{"compound": "F6LaNaSr", "space_group": "P3, no. 143", "method": "DFT-r2SCAN", "volume [Å^3/atom]": 14.1}